Simulation summary

Task: estimate the PET-MAD-S 1.6 (machine-learned potential) result for Tl₂PtCl₄Br₂ (space group I4/mmm).
Answer: lowest optical phonon at the zone centre (negative if imaginary) 21.28 cm⁻¹